Computed values

compound; space group; case; method; remark; result
BGaAl3As5; Imm2; -; r²SCAN; -; computed direct gap Eg,dir 1.043 eV
W4TeSe7; Cm; -; optB88-vdW; doubtful: it includes the strain energy of another functional's geometry; E_f -0.44 eV/atom
Ti2MnB6; R-3m; -; HSE; -; E_f -0.74 eV/atom
HfPt2Se4Te2; P-3m1; using the TiPt2Se4Te2 cell parameters; r2SCAN+SOC; -; computed band gap Eg 0.00 eV